{"compound": "ordered InSe0.5S0.5", "space_group": "R3m, #160", "system": "two-dimensional crystal, 4L", "method": "PET-OMAD-S+D3(BJ) (machine-learned potential)", "cleavage energy [J/m2]": 0.51}